Simulation summary

r2SCAN gives PdSc2O3S in P-6m2, No. 187 a near-Fermi-level density of states (DOS, window half-width ≈ 0.2 eV) of 0.472 states/eV per atom.